First-principles data

Formula	Space group	Method	Onset of direct absorption at 1 per μm [eV]	Theoretical onset above band gap [eV]	Onset of direct absorption at 10 per μm [eV]	Direct absorption at 589 nm [per μm]	Efficiency of an ideal solar cell 0.5 μm thick by direct absorption [%]
cotunnite-type thoria	-	r²SCAN shifted to the HSE06 gap	5.49	0.45	6.37	0.00	0.0
YBi(AsO4)2	I-4m2	r²SCAN shifted to the HSE06 gap+SOC	4.23	0.07	4.56	0.00	0.0
CdMoPoO₆	P4̄2₁m, No. 113	r²SCAN+rVV10 shifted to the HSE06 gap	4.35	0.26	4.47	0.00	0.0
KTP-type KGa(PO₄)F	-	r²SCAN shifted to the HSE06 gap	7.51	1.05	8.15	0.00	0.0